Simulation summary

Compound, Space group, Case, Method, Remark, Result, experimental value
SnCo8, I4/mmm, "AFM, alternating (001) planes", DFT-PBEsol, -, cell length a 7.472 angstrom; unit-cell parameter c 3.511 angstrom; D_calc 10.00 g/cm³; nearest-neighbor distance averaged over all atoms 2.358 angstrom, -
InCuPdHf, F-43m, -, RPA@r2SCAN, -, formation energy from the elements -0.48 eV atom⁻¹, -
Ti5Al15La3O37, Cc, -, DFT-HSE06, -, calculated smallest valence-to-conduction band gap at the same k-point 3.203 eV, -
InAu6Sr2, Fm-3m, at a pressure of 1 GPa, DFT-PBEsol, doubtful, density of states N(E) averaged over approximately EF ± 0.2 eV 0.252 states/eV per atom, -
AuRhBa4, C2/m, -, DFT-r2SCAN, -, D_calc 5.042 g/cm³; nearest-neighbor distance averaged over all atoms 3.084 angstrom; cell length a 16.95 angstrom; cell length b 4.590 angstrom; unit-cell parameter c 8.067 angstrom; lattice parameter β (conventional cell) 116.9 °, -
LaNi2Si2N, P4/mmm, -, DFT-PBEsol, -, D_calc 6.558 g/cm³; nearest-neighbor distance averaged over all atoms 2.227 angstrom; cell length a 4.045 angstrom; unit-cell parameter c 5.051 angstrom; Ni-site bond length averaged over the 2 nearest neighbours 2.023 angstrom, -
indium monobismuthide (InBi), P4/nmm, +2.4% biaxial (110) strain at constant perpendicular cell length, DFT (LDA), doubtful, E_strain 9.489 meV per atom, -
ZnPtHfMg, P42/mmc, -, DFT-HSE06, without LO-TO splitting, highest phonon wavenumber at q = 0 (without LO–TO splitting) 279 cm^-1, -
ScInS2, P2, -, DFT-PBEsol, -, atomic volume 21.6 Å³/atom, -
InBAl2N4, P3m1, -, DFT-PBEsol, -, lowest ω_opt(Γ) (< 0 if imaginary) 85.69 cm^-1, -
Ge3Sn3Si2, Cm, -, TASK, -, calculated electronic band gap 0.68 eV, -
Ni2BaSi, Pmmn, -, BLYP, -, density of states N(E) averaged over approximately EF ± 0.2 eV 0.490 states/eV per atom, -
NiPt6Fe, P4/mmm, -, PBEsol+DMFT, -, long-time d-shell moment in the paramagnet (maximum over sites) 2.916 μ_B; largest equal-time local magnetic moment of any d shell 3.067 μ_B, -
Pb2STe, Fddd, I41/amd ordering, DFT-PBEsol, doubtful: it relaxed to a cell whose proportions differ from the given one's by over 8%, atomic volume 29.8 Å³/atom, -
GaPd3, P63/mmc, -, DFT-r2SCAN, -, formation energy from the elements -0.46 eV atom⁻¹, -
Ni2CoTa, Pmmn, -, DFT-PBEsol, -, formation energy from the elements -0.34 eV atom⁻¹, -
Sn2InPd12, I4/m, lattice fixed to that of Ag12InSn2, DFT-PBEsol, -, density of states N(E) averaged over approximately EF ± 0.4 eV 0.766 states/eV per atom, -
akimotoite (magnesium metasilicate), -, (11-20) plane strained biaxially by -3%, TASK, -, calculated electronic band gap 9.20 eV, "unstrained MgSiO3 (enstatite, Pbca): band gap = 8.8 eV (300 K, normal-incidence specular reflectance)"
InScCu2S4, P2221, -, DFT-PBEsol, -, atomic volume 20.5 Å³/atom, -
HfSi3C2Ge2, P-4m2, -, DFT-r2SCAN, -, atomic volume 15.1 Å³/atom, -
Al3AgPtCo, I4/mmm, -, DFT-r2SCAN, -, formation energy from the elements -0.55 eV atom⁻¹, -
RbIF, I4/mmm, on the lattice of CsIF, DFT-r2SCAN, -, bulk modulus 10 GPa, -
manganic fluoride (MnF3), Pm-3m, "AFM, alternating (001) planes", DFT-PBEsol, -, calculated electronic band gap 0.00 eV, -
Ga2Pd9Hf, P4/mmm, lattice fixed to that of HfPd9Sn2, DFT (LDA), -, density of states N(E) averaged over approximately EF ± 0.4 eV 0.637 states/eV per atom, -